DFT results

[PBEsol] Ag at the fcc Cu Σ7(111) twist grain boundary, area per solute atom of 1.16 nm² (remark: the same calculation in r2SCAN missed its lab check): ΔE_seg for the most stable segregation site, bulk Cu substitutional reference (negative = attractive) = -0.16 eV